{"compound": "tetragonal ZrTiN2", "space_group": "P4/mmm", "system": "neutral Ti vacancy defect, supercell of 32 atoms", "method": "DFT (PBE)", "density of states within about 0.4 eV of the Fermi energy [states/eV per atom]": 0.414}
{"compound": "AgCu2Al3", "space_group": "P2/m", "system": "neutral Ag vacancy, 36-atom cell", "method": "r2SCAN meta-GGA", "density of states within about 0.4 eV of the Fermi energy [states/eV per atom]": 0.304}
{"compound": "Li7Sn2", "space_group": "Cmmm", "system": "In substituting for Sn (next to 14 Li), 1 in 8", "method": "DFT (PBEsol)", "density of states within about 0.4 eV of the Fermi energy [states/eV per atom]": 0.210}
{"compound": "hexagonal MoNbB4", "space_group": "P6/mmm", "method": "vdW-DF-C09", "density of states within about 0.4 eV of the Fermi energy [states/eV per atom]": 0.382}
{"compound": "alpha-Bi2Pd", "space_group": "C2/m", "system": "Sn substituting for Bi (3-fold site), 12.5% Sn", "method": "r²SCAN+SOC", "density of states within about 0.4 eV of the Fermi energy [states/eV per atom]": 0.428}
{"compound": "hexagonal Mo2TiWS8", "space_group": "P-6m2", "system": "neutral H interstitial, supercell of 36 atoms", "method": "rev-vdW-DF2", "density of states within about 0.4 eV of the Fermi energy [states/eV per atom]": 0.292}
{"compound": "orthorhombic VTiSi4", "space_group": "F222", "method": "DFT (PBEsol)", "density of states within about 0.4 eV of the Fermi energy [states/eV per atom]": 0.356}
{"compound": "hexagonal CSi5", "space_group": "P-6m2", "system": "neutral Si vacancy defect (site 4 of 5), supercell of 36 atoms", "method": "DFT (PBEsol)", "density of states within about 0.4 eV of the Fermi energy [states/eV per atom]": 0.192}
{"compound": "tetragonal NbTaC2", "space_group": "P4/mmm", "method": "revPBE", "density of states within about 0.4 eV of the Fermi energy [states/eV per atom]": 0.347, "ΔE_mix vs. Fm-3m TaC and Fm-3m NbC [meV atom⁻¹]": -1.926}
{"compound": "tetragonal AlTlNi6N2", "space_group": "P4/mmm", "system": "Zn replacing Ni (12-fold site), x_Zn = 8.33%", "method": "DFT (PBEsol)", "density of states within about 0.4 eV of the Fermi energy [states/eV per atom]": 0.511}
{"compound": "orthorhombic PtPdSr", "space_group": "Imma", "method": "AM05", "density of states within about 0.4 eV of the Fermi energy [states/eV per atom]": 0.525}
{"compound": "tetragonal Co2SrAs2", "space_group": "I4/mmm", "system": "Si replacing As, x_Si = 25%", "method": "DFT (PBE)", "density of states within about 0.4 eV of the Fermi energy [states/eV per atom]": 0.670, "spin polarization ratio near the Fermi energy [%]": 12.35, "total magnetization of the cell [μB]": 2.368, "maximum local spin moment [μB]": 0.590}
{"compound": "NbWS4", "space_group": "P-6m2", "method": "optB88-vdW", "remark": "doubtful: the average over energy may be far from the value at the Fermi level itself, and can even change the other way", "density of states within about 0.4 eV of the Fermi energy [states/eV per atom]": 0.370}
{"compound": "trigonal HfTe2", "space_group": "P-3m1", "system": "neutral Te vacancy defect, supercell of 27 atoms", "method": "DFT (PBE)", "density of states within about 0.4 eV of the Fermi energy [states/eV per atom]": 0.353}
{"compound": "orthorhombic GaTh", "space_group": "Pnma", "method": "r²SCAN+rVV10", "density of states within about 0.4 eV of the Fermi energy [states/eV per atom]": 0.805}
{"compound": "HfZr4C2N3", "space_group": "Cm", "system": "neutral H interstitial, 30-atom cell", "method": "DFT (PBE)", "density of states within about 0.4 eV of the Fermi energy [states/eV per atom]": 0.260}
{"compound": "TiWTa2Ge4Si4", "space_group": "C222", "method": "r²SCAN+rVV10", "density of states within about 0.4 eV of the Fermi energy [states/eV per atom]": 0.327}
{"compound": "hexagonal AlBaGe", "space_group": "P-6m2", "system": "neutral H interstitial, supercell of 24 atoms", "method": "DFT (PBE)", "density of states within about 0.4 eV of the Fermi energy [states/eV per atom]": 0.437}
{"compound": "monoclinic Rh2Ru5", "space_group": "C2/m", "system": "Ir replacing Rh, 1 out of 10", "method": "DFT (PBEsol)", "density of states within about 0.4 eV of the Fermi energy [states/eV per atom]": 1.037}
{"compound": "orthorhombic InAl3La2", "space_group": "Pmm2", "method": "PBE+D3(BJ)", "density of states within about 0.4 eV of the Fermi energy [states/eV per atom]": 0.551}
{"compound": "monoclinic GaIn3N3As", "space_group": "Pm", "system": "Cd replacing In (next to 3 N), x_Cd = 8.33%", "method": "r2SCAN meta-GGA", "remark": "doubtful: the cells may differ in a second way, such as a distortion that only some of them made, so their differences needn't come from the stated change", "density of states within about 0.4 eV of the Fermi energy [states/eV per atom]": 0.092}
{"compound": "monoclinic In2Mg5", "space_group": "C2/m", "system": "Ga replacing In (site 2 of 2), x_Ga = 25%", "method": "DFT (PBE)", "density of states within about 0.4 eV of the Fermi energy [states/eV per atom]": 0.375}
{"compound": "orthorhombic SnGaAg5Cu", "space_group": "Amm2", "method": "r2SCAN meta-GGA", "density of states within about 0.4 eV of the Fermi energy [states/eV per atom]": 0.291, "ΔE_mix vs. P-6m2 Cu6GaSn and P-6m2 Ag6GaSn [meV atom⁻¹]": 41.77}
{"compound": "PtPdSi", "space_group": "Amm2", "method": "DFT (PBE)", "density of states within about 0.4 eV of the Fermi energy [states/eV per atom]": 0.208}
{"compound": "rhombohedral Al2NbTi4C3", "space_group": "R3m", "method": "r2SCAN meta-GGA", "density of states within about 0.4 eV of the Fermi energy [states/eV per atom]": 0.326}
{"compound": "Hf8C5", "space_group": "R-3m", "system": "Zr substituting for Hf (3-fold site), 1 in 16", "method": "r2SCAN meta-GGA", "density of states within about 0.4 eV of the Fermi energy [states/eV per atom]": 0.377}
{"compound": "monoclinic SnTiSe4", "space_group": "P2/m", "system": "As replacing Se (next to 1 Sn and 2 Ti), 1 out of 16", "method": "PBE+D3(BJ)", "density of states within about 0.4 eV of the Fermi energy [states/eV per atom]": 0.321}
{"compound": "monoclinic Mo3TaS6Se2", "space_group": "Pm", "system": "As replacing S (site 1 of 6), x_As = 8.33%", "method": "PBE+D3(BJ)", "density of states within about 0.4 eV of the Fermi energy [states/eV per atom]": 0.305}
{"compound": "triclinic Ir3Te4Se4", "space_group": "P-1", "system": "neutral Te-on-Ir antisite defect (site 1 of 3), supercell of 33 atoms", "method": "DFT (PBEsol)", "density of states within about 0.4 eV of the Fermi energy [states/eV per atom]": 0.372}
{"compound": "B1 TaC", "system": "W replacing Ta, 1 out of 16", "method": "DFT (PBE)", "density of states within about 0.4 eV of the Fermi energy [states/eV per atom]": 0.316}
{"compound": "TaSnSe4", "space_group": "P-3m1", "system": "As substituting for Se (next to 3 Ta), 6.25% As", "method": "PBE+D3(BJ)", "density of states within about 0.4 eV of the Fermi energy [states/eV per atom]": 0.312}
{"compound": "NbWSi4", "space_group": "Cmmm", "system": "neutral Nb-on-W antisite, 36-atom cell", "method": "DFT (PBEsol)", "density of states within about 0.4 eV of the Fermi energy [states/eV per atom]": 0.272}